Within r2SCAN+rVV10, CdCs₂GeSe₄ (I4̄2m) is found to have a magnetic moment of 0.00 μB per atom.
Within strained cells' levels (r2SCAN, without spin-orbit coupling), AuCuAgY₃Te₆ (P3) (temperature: 900, bands: hse06, carriers: holes, doping: 19) is found to have a deformation potential E_def of the valence band of 2.0 eV.
MoTaSn₂O₆ (Fm3̄m) was studied in r2SCAN+U, where its formation energy per atom equals -1.98 eV per atom.
Within r2SCAN+rVV10, H₂Se₄O₉ (P1̄) is found to have a formation energy per atom of -0.80 eV per atom.
Within r2SCAN, Ag4AsPSe6 (Cm) is found to have a shear modulus G of 13 GPa and an elastic modulus (E) of 35 GPa.
Within r2SCAN, Mn3Fe3Si2 (R3m) is found to have a density of 6.77 g/cm3, an E_hull (compound itself excluded from the hull) of 73 meV atom⁻¹, a cohesive energy (E_coh) of 4.32 eV per atom and a density of states at the Fermi level of 0.50 per eV per atom.
Within r2SCAN+rVV10, Al₂KGeAs (Pnma) is found to have a theoretical E_gap of 0.21 eV.
Within r2SCAN, harmonic, L12 trinickel silicide (element: Ni) is found to have a softest optical mode frequency at the Γ point (r2SCAN, negative for an unstable mode) of 211 cm^-1, a max. phonon frequency at q = 0 (r2SCAN, without NAC) of 338 cm^-1, a lowest r2SCAN phonon frequency at zone-boundary points q = G/2 (negative if imaginary) of 69 cm^-1, a softest unstable phonon frequency calculated with the r2SCAN functional (negative, or 0 if there is none) of 0 cm^-1, a maximum phonon wavenumber at the r2SCAN level of 358 cm^-1 and a mean phonon wavenumber at the r²SCAN level of 233 cm^-1.
Ti₂O₂N (P3̄m1) was studied in r2SCAN, where its formation energy per atom equals -2.64 eV per atom.
LaLi₃Sb₂ (P3̄m1) was studied in r2SCAN, where its magnetic moment equals 0.00 μB per atom.
CdAg₂GeTe₄ (I4̄2m) was studied in a fit to the RPA's screening (on r2SCAN's bands), where its inverse screening length equals 1.16 Å⁻¹.
Within r2SCAN+U, Fe2CrTi2O8 (Pc) is found to have a formation energy per atom of -2.51 eV per atom.